DFT results

crystal; symmetry; system; functional; remark; result
MgNi3S4; P-43m, no. 215; with the lattice vectors of MnNi3S4; HSE; -; min. optical phonon freq. at Γ (imag. as negative) 80.07 cm⁻¹
SnIn4Te7; P-3m1, no. 164; -; r²SCAN; doubtful: it includes the strain energy of another functional's geometry; formation enthalpy -0.35 eV per atom
CuPt-ordered Ga0.5Al0.5As; -; external pressure of 1 GPa; r²SCAN; -; volume 22.5 A^3/atom
ZnGeAs2; C2, no. 5; -; GGA-PBEsol; -; electronic DOS in a window of about ±0.4 eV centered on the Fermi energy 0.096 states/eV per atom